First-principles data

compound & space group & method & remark & result \\
\hline
ordered In$_{0.5}$Al$_{0.5}$Sb$_{0.5}$As$_{0.5}$ & P3m1 & GGA-PBE & doubtful & elastic stiffness coefficient c$_{13}$ 23.53 GPa; elastic stiffness coefficient c$_{33}$ 102.0 GPa \\
NiPtRu$_{2}$ & P4mm & GGA-PBE & - & elastic stiffness coefficient c$_{13}$ 186.8 GPa; elastic stiffness coefficient c$_{33}$ 359.9 GPa; elastic stiffness coefficient c$_{44}$ 152.2 GPa; Poisson's ratio (Voigt–Reuss–Hill average) 0.273; polycrystalline P-wave velocity 5.617 km s⁻¹; aggregate shear-wave velocity V$_{S}$ 3.140 km s⁻¹ \\
Na$_{3}$Cl$_{2}$Br & P$\bar{6}$m2 & GGA-PBE & - & elastic stiffness coefficient c$_{13}$ 9.95 GPa; elastic stiffness coefficient c$_{33}$ 52.79 GPa; elastic stiffness coefficient c$_{44}$ 4.21 GPa; Poisson's ratio (Voigt–Reuss–Hill average) 0.327; polycrystalline P-wave velocity 3.692 km s⁻¹; aggregate shear-wave velocity V$_{S}$ 1.874 km s⁻¹ \\
GeBiSbTe4 & R3m, #160 & DFT-LDA & - & elastic stiffness coefficient c$_{13}$ 28.38 GPa; elastic stiffness coefficient c$_{33}$ 55.16 GPa; elastic stiffness coefficient c$_{44}$ 37.44 GPa; Poisson's ratio (Voigt–Reuss–Hill average) 0.224 \\
Ti3NiO6 & R3 & GGA-PBE & - & elastic stiffness coefficient c$_{13}$ 135.6 GPa; elastic stiffness coefficient c$_{33}$ 268.5 GPa; elastic stiffness coefficient c$_{44}$ 13.66 GPa; Poisson's ratio (Voigt–Reuss–Hill average) 0.420 \\
SnGe$_{2}$SeTe$_{2}$ & P3m1 & GGA-PBE & - & elastic stiffness coefficient c$_{13}$ 18.99 GPa; elastic stiffness coefficient c$_{33}$ 33.24 GPa; elastic stiffness coefficient c$_{44}$ 23.65 GPa; Poisson's ratio (Voigt–Reuss–Hill average) 0.223; polycrystalline P-wave velocity 3.209 km s⁻¹; aggregate shear-wave velocity V$_{S}$ 1.916 km s⁻¹ \\
ordered Cd$_{0.8}$Hg$_{0.2}$S & R3m & GGA-PBE & - & elastic stiffness coefficient c$_{13}$ 36.23 GPa; elastic stiffness coefficient c$_{33}$ 86.74 GPa; elastic stiffness coefficient c$_{44}$ 14.62 GPa \\
VTiC$_{2}$ & P4/mmm & r²SCAN & - & elastic stiffness coefficient c$_{13}$ 136.9 GPa; elastic stiffness coefficient c$_{33}$ 600.1 GPa; elastic stiffness coefficient c$_{44}$ 202.0 GPa; Poisson's ratio (Voigt–Reuss–Hill average) 0.206; polycrystalline P-wave velocity 10.32 km s⁻¹; aggregate shear-wave velocity V$_{S}$ 6.279 km s⁻¹ \\
Y2ScInN4 & R-3m & GGA-PBEsol & - & elastic stiffness coefficient c$_{13}$ 94.95 GPa; elastic stiffness coefficient c$_{33}$ 340.1 GPa; elastic stiffness coefficient c$_{44}$ 94.31 GPa; Poisson's ratio (Voigt–Reuss–Hill average) 0.250; polycrystalline P-wave velocity 7.215 km s⁻¹; aggregate shear-wave velocity V$_{S}$ 4.167 km s⁻¹ \\
ordered Mg$_{0.25}$Cd$_{0.25}$Zn$_{0.5}$O & P3m1 & GGA-PBE & - & elastic stiffness coefficient c$_{13}$ 82.64 GPa; elastic stiffness coefficient c$_{33}$ 191.2 GPa; elastic stiffness coefficient c$_{44}$ 30.08 GPa; Poisson's ratio (Voigt–Reuss–Hill average) 0.357; polycrystalline P-wave velocity 5.568 km s⁻¹; aggregate shear-wave velocity V$_{S}$ 2.623 km s⁻¹ \\
ordered CdSe$_{0.8}$Te$_{0.2}$ & I$\bar{4}$m2 & GGA-PBE & - & elastic stiffness coefficient c$_{13}$ 37.16 GPa; elastic stiffness coefficient c$_{33}$ 53.54 GPa; elastic stiffness coefficient c$_{44}$ 20.21 GPa; Poisson's ratio (Voigt–Reuss–Hill average) 0.348; polycrystalline P-wave velocity 3.405 km s⁻¹; aggregate shear-wave velocity V$_{S}$ 1.643 km s⁻¹ \\
SSeTeZn$_3$ & P3m1 & GGA-PBEsol & - & elastic stiffness coefficient c$_{13}$ 37.54 GPa; elastic stiffness coefficient c$_{33}$ 117.4 GPa; elastic stiffness coefficient c$_{44}$ 24.16 GPa \\
ZnSiN$_{2}$ & R3m & GGA-PBE & - & elastic stiffness coefficient c$_{13}$ 80.72 GPa; elastic stiffness coefficient c$_{33}$ 340.4 GPa; elastic stiffness coefficient c$_{44}$ 75.60 GPa \\
WGeSi & I4mm & GGA-PBEsol & - & elastic stiffness coefficient c$_{13}$ 101.5 GPa; elastic stiffness coefficient c$_{33}$ 453.8 GPa; elastic stiffness coefficient c$_{44}$ 176.4 GPa \\
AlGaInN$_{3}$ & P3m1 & GGA-PBEsol & - & elastic stiffness coefficient c$_{13}$ 96.31 GPa; elastic stiffness coefficient c$_{33}$ 344.3 GPa; elastic stiffness coefficient c$_{44}$ 68.35 GPa; Poisson's ratio (Voigt–Reuss–Hill average) 0.288; empirical Vickers hardness estimate 12.58 GPa \\
Sn$_{2}$NiPtZr$_{2}$ & R3m & GGA-PBE & - & elastic stiffness coefficient c$_{13}$ 82.37 GPa; elastic stiffness coefficient c$_{33}$ 219.5 GPa; elastic stiffness coefficient c$_{44}$ 67.89 GPa \\
GeSi$_{13}$ & R3m & GFN1-xTB (tight binding) & - & elastic stiffness coefficient c$_{13}$ 45.35 GPa; elastic stiffness coefficient c$_{33}$ 159.2 GPa; elastic stiffness coefficient c$_{44}$ 40.88 GPa; Poisson's ratio (Voigt–Reuss–Hill average) 0.268; empirical Vickers hardness estimate 6.920 GPa \\
ordered In$_{0.4}$Ga$_{0.6}$P & R3m & GGA-PBEsol & - & elastic stiffness coefficient c$_{13}$ 39.78 GPa; elastic stiffness coefficient c$_{33}$ 155.7 GPa; elastic stiffness coefficient c$_{44}$ 36.44 GPa \\
NiMo & P4/mmm & GGA-PBEsol & - & elastic stiffness coefficient c$_{13}$ 215.9 GPa; elastic stiffness coefficient c$_{33}$ 335.0 GPa; elastic stiffness coefficient c$_{44}$ 157.3 GPa; Poisson's ratio (Voigt–Reuss–Hill average) 0.328; polycrystalline P-wave velocity 6.271 km s⁻¹; aggregate shear-wave velocity V$_{S}$ 3.174 km s⁻¹ \\
NbLiS$_{3}$ & R$\bar{3}$ & GGA-PBEsol & - & elastic stiffness coefficient c$_{13}$ 24.16 GPa; elastic stiffness coefficient c$_{33}$ 59.82 GPa; elastic stiffness coefficient c$_{44}$ 21.40 GPa; Poisson's ratio (Voigt–Reuss–Hill average) 0.261; polycrystalline P-wave velocity 4.667 km s⁻¹; aggregate shear-wave velocity V$_{S}$ 2.655 km s⁻¹ \\
HfWCN & P3m1 & GGA-PBEsol & - & elastic stiffness coefficient c$_{13}$ 123.7 GPa; elastic stiffness coefficient c$_{33}$ 800.7 GPa; elastic stiffness coefficient c$_{44}$ 167.1 GPa; Poisson's ratio (Voigt–Reuss–Hill average) 0.240; polycrystalline P-wave velocity 6.286 km s⁻¹; aggregate shear-wave velocity V$_{S}$ 3.678 km s⁻¹ \\
Al$_{2}$CuNi & P4/mmm & GGA-PBE & - & elastic stiffness coefficient c$_{13}$ 118.8 GPa; elastic stiffness coefficient c$_{33}$ 168.5 GPa; elastic stiffness coefficient c$_{44}$ 105.5 GPa \\
InCd$_{3}$ & R$\bar{3}$m & GGA-PBEsol & doubtful: it relaxed to a cell whose proportions differ from the given one's by over 8% & elastic stiffness coefficient c$_{13}$ 52.91 GPa; elastic stiffness coefficient c$_{33}$ 72.70 GPa; elastic stiffness coefficient c$_{44}$ 16.61 GPa; Poisson's ratio (Voigt–Reuss–Hill average) 0.396; polycrystalline P-wave velocity 2.988 km s⁻¹; aggregate shear-wave velocity V$_{S}$ 1.238 km s⁻¹ \\
ordered AlAs$_{0.8}$Sb$_{0.2}$ & R3m & GGA-PBEsol & - & elastic stiffness coefficient c$_{13}$ 35.81 GPa; elastic stiffness coefficient c$_{33}$ 132.6 GPa; elastic stiffness coefficient c$_{44}$ 31.91 GPa; Poisson's ratio (Voigt–Reuss–Hill average) 0.270; empirical Vickers hardness estimate 5.518 GPa; polycrystalline P-wave velocity 5.504 km s⁻¹ \\
Cd5SSe4 & R3m & GGA-PBE & - & elastic stiffness coefficient c$_{13}$ 31.77 GPa; elastic stiffness coefficient c$_{33}$ 77.46 GPa; elastic stiffness coefficient c$_{44}$ 12.99 GPa \\
ordered Sn$_{0.5}$Ge$_{0.25}$Si$_{0.25}$ & P3m1 & GGA-PBEsol & - & elastic stiffness coefficient c$_{13}$ 33.37 GPa; elastic stiffness coefficient c$_{33}$ 108.0 GPa; elastic stiffness coefficient c$_{44}$ 22.08 GPa \\
MoSeTe & P-6m2 & rev-vdW-DF2 & - & elastic stiffness coefficient c$_{13}$ 12.49 GPa; elastic stiffness coefficient c$_{33}$ 49.58 GPa; elastic stiffness coefficient c$_{44}$ 18.74 GPa; Poisson's ratio (Voigt–Reuss–Hill average) 0.204 \\
BiNbLi$_{2}$O$_{6}$ & R$\bar{3}$ & GGA-PBEsol & - & elastic stiffness coefficient c$_{13}$ 93.35 GPa; elastic stiffness coefficient c$_{33}$ 206.9 GPa; elastic stiffness coefficient c$_{44}$ 90.14 GPa; Poisson's ratio (Voigt–Reuss–Hill average) 0.248; polycrystalline P-wave velocity 6.149 km s⁻¹; aggregate shear-wave velocity V$_{S}$ 3.558 km s⁻¹ \\
ordered In$_{0.5}$Ga$_{0.5}$Se & P$\bar{3}$m1 & PBE+D3(BJ) & - & elastic stiffness coefficient c$_{13}$ 10.71 GPa; elastic stiffness coefficient c$_{33}$ 37.49 GPa; elastic stiffness coefficient c$_{44}$ 8.79 GPa; Poisson's ratio (Voigt–Reuss–Hill average) 0.261 \\